At the r2SCAN+rVV10 with HSE06 band edges level, the Al (100)/ScNiBi (100) interface (remark: this method failed a lab check: a barrier's change between two metals on one substrate) shows an n-type SBH of 0.209 eV and a p-type SBH of -0.00471 eV.

According to r2SCAN+rVV10 with HSE06 band edges, Pn-3m Cu2O(111) on Fm-3m SrS(100) has a valence-band edge of Cu2O above that of SrS of 1.00 eV and a conduction-band edge of Cu2O above that of SrS of -0.462 eV.

According to r2SCAN with hybrid band edges, the amorphous Hf0.8Y0.2O1.63N0.18/GaN insulator-semiconductor interface (remark: a learned potential made the glass) has a VBO (barrier for holes) of 0.394 eV.

At the r2SCAN+rVV10 level, PtSn (10-10)/Sc2Si2O7 (010) shows a d_min (film–substrate) of 2.11 Å and a dipole potential step across the interface of 1.44 eV.